Simulation summary

Task: estimate the rigid-ion Morse (force field) result for cubic CaSiO3 perovskite (Pm-3m) (+2% uniaxial strain along [001], other dimensions held).
Answer: lowest optical-branch frequency at the BZ center (negative for an imaginary mode) 206.5 1/cm

Task: estimate the DFT (PBEsol) result for Cu3Co (R-3m, rhombohedral) (in the unit cell of CoPt3) (remark: without LO-TO splitting).
Answer: highest optical phonon frequency at Γ 157 1/cm

Q: What does evGW0@r2SCAN give for B2NP (P-4m2) (+3% biaxial strain in the (110) plane, other dimensions held)?
A: The calculated energy band gap is 2.12 eV.

Task: estimate the hybrid DFT (HSE06) result for Al4InP3As2 (R3m, rhombohedral) (1.5 GPa).
Answer: calculated lowest direct bandgap 2.674 eV

Q: What does PET-OMat-S (machine-learned potential) give for ZnCo2V (P4/mmm, tetragonal) (+4.5% [110]/[001] shear strain) (remark: without LO-TO splitting)?
A: The highest optical phonon frequency at Γ is 273 1/cm.

Task: estimate the r2SCAN+D3(BJ) result for In2H2IBr3 (P3m1, trigonal) (in the unit cell of Sc2H2IBr3).
Answer: avg. NN distance r_NN 2.510 Å and average In-site bond length (3 nearest neighbors) 2.105 Å

Q: What does r2SCAN+D3(BJ) give for Y2Se2S (P-1, triclinic)?
A: The m_h* (harmonic average over directions) is 0.585 m_0.

Q: What does PET-OMAD-S (machine-learned potential) give for SnAgCa2 (P4/mmm, tetragonal) (remark: without LO-TO splitting)?
A: The highest optical phonon frequency at Γ is 171 1/cm.

Q: What does hybrid DFT (HSE06) give for SnSi2Ge3 (Cm, monoclinic) (+2% (001) biaxial strain)?
A: The calculated energy band gap is 0.59 eV.

Q: What does hybrid DFT (HSE06) give for Ti4AsSbBi2 (P2/m, monoclinic)?
A: The E_f is -0.38 eV/atom.

Task: estimate the DFT (PBEsol) result for Al7As2Sb5 (R3m, rhombohedral).
Answer: C13 31.38 GPa, C33 112.3 GPa, C44 27.33 GPa, Poisson's ratio (Voigt–Reuss–Hill average) 0.271, Vickers hardness H_V from an empirical formula 4.673 GPa and isotropic aggregate V_P 4.896 km s⁻¹

Task: estimate the hybrid DFT (HSE06) result for WCaO4 (I4_1/a, tetragonal).
Answer: calculated lowest direct bandgap 5.705 eV

Q: What does r2SCAN+rVV10 give for Sn2Zn3SiP6 (C2, monoclinic)?
A: The calculated lowest direct bandgap is 1.071 eV.

Q: What does hybrid DFT (HSE06) give for SrRu2SiAs (I4mm)?
A: The average volume per atom is 18.4 Å³/atom.

Q: What does PBEsol on HSE06 bands+SOC give for r-BN (R3m, rhombohedral) (+2% (0001) biaxial strain) (remark: doubtful: the result may have an error that comes from the set-up or the analysis)?
A: The directionally averaged electron mobility at 300 K is 286.5 cm² V⁻¹ s⁻¹, the electron mobility (strain-plane average, 300 K) is 344.5 cm² V⁻¹ s⁻¹ and the electron drift mobility at 300 K, perpendicular to the strain plane is 170.4 cm² V⁻¹ s⁻¹.
In the lab, BN (zincblende, F-43m) shows an electron mobility of 200 cm²/(V s) (n-type, highest achieved, donor density 6e16 cm-3).

Q: What does DFT (r2SCAN) give for AgLaTe (P4/nmm, tetragonal) (-0.75% strain applied along the [100] axis)?
A: The DOS near E_F (about ±0.2 eV) is 0.229 states/eV per atom, the energy difference ΔE with respect to the unstrained lattice is 0.241 meV atom⁻¹ and the uniaxial normal stress (compression negative) is -0.322 GPa.

Q: What does DFT (PBEsol) give for Ga2FeSe4 (I-42m, tetragonal)?
A: The density is 5.208 g/cm^3, the avg. NN distance r_NN is 2.395 Å, the a is 5.403 Å, the lattice constant c is 11.16 Å and the average Fe-site bond length (4 nearest neighbors) is 2.380 Å.

Task: estimate the r2SCAN+rVV10 result for SnPS3 (R-3, rhombohedral) (-3% strain applied along the [11-20] axis) (remark: doubtful: the cells may differ in a second way, such as a distortion that only some of them made, so their differences needn't come from the stated change; without LO-TO splitting).
Answer: highest optical phonon frequency at Γ 588 1/cm

Task: estimate the MVS result for SnCaSeO6 (P312, trigonal).
Answer: calculated energy band gap 3.41 eV

Task: estimate the TM result for Cu3SrS4 (Cmmm, orthorhombic) (remark: doubtful: it includes the strain energy of another functional's geometry).
Answer: E_f -0.51 eV/atom

Q: What does HSEsol give for BiIrBa2O6 (P-1, triclinic)?
A: The average volume per atom is 14.8 Å³/atom.

Task: estimate the DFT (r2SCAN) result for Li2Au4YLa5 (I4mm, tetragonal).
Answer: average volume per atom 27.4 Å³/atom

Q: What does r2SCAN+SOC give for Ag2In2S3Se (C2)?
A: The E_f is -0.58 eV/atom.

Task: estimate the BEEF-vdW result for Bi2Ti4SbAs5 (Pm, monoclinic).
Answer: DOS near E_F (about ±0.4 eV) 0.404 states/eV per atom and enthalpy of mixing ΔH_mix from the Fmm2 end members Ti2BiSb3 and Ti2BiAs3 5.371 meV atom⁻¹